Task: estimate the r2SCAN result for monoclinic Ag2HSeI (P2_1/m, No. 11).
Answer: ΔH_f -0.21 eV per atom

Task: estimate the r2SCAN+D3(BJ)-ATM result for hexagonal KInO2 (P6_3/mmc, No. 194).
Answer: ΔH_f -1.87 eV per atom

Q: What does HSE06 give for trigonal SnWSSe3 (P3m1, No. 156) (remark: doubtful: it includes the strain energy of another functional's geometry)?
A: The ΔH_f is -0.27 eV per atom.

Q: What does r2SCAN+rVV10 give for orthorhombic La2Ru2Zn (Immm, No. 71) (remark: doubtful: it includes the strain energy of another functional's geometry)?
A: The ΔH_f is -0.26 eV per atom.

Task: estimate the r2SCAN+rVV10 result for Zr2InN (R-3m) (remark: doubtful: it includes the strain energy of another functional's geometry).
Answer: ΔH_f -1.26 eV per atom

Q: What does LDA give for cubic La3AlO (Pm-3m, No. 221)?
A: The ΔH_f is -1.49 eV per atom.

Task: estimate the rVV10 result for monoclinic In2Ga2STe2Se (Pm, No. 6).
Answer: ΔH_f -0.42 eV per atom

Q: What does r2SCAN+D3(BJ) give for rhombohedral In2Al5As6Sb (R3m, No. 160)?
A: The ΔH_f is -0.45 eV per atom.

Q: What does PET-OMat-S (machine-learned potential) give for C54 TiGe2?
A: The ΔH_f is -0.43 eV per atom.

Q: What does PBEsol give for cubic HfRuCoGa (F-43m, No. 216)?
A: The ΔH_f is -0.58 eV per atom.

Task: estimate the r2SCAN result for orthorhombic In2Ga2As3Sb (Amm2, No. 38).
Answer: ΔH_f -0.33 eV per atom

Q: What does PET-MAD-S 1.6 (machine-learned potential) give for PtCuAgZn (P4mm)?
A: The ΔH_f is -0.19 eV per atom.